Computed values

When La2SbSe (P4/mmm) is calculated with r²SCAN+rVV10, the calculated bandgap energy is 0.00 eV.

When BaIr2Ge2 (No. 139) is calculated with r²SCAN+rVV10, the calculated bandgap energy is 0.00 eV.

When ThCr2Si2-type SrCo2Si2 (I4/mmm) is calculated with r²SCAN+rVV10, the calculated bandgap energy is 0.00 eV.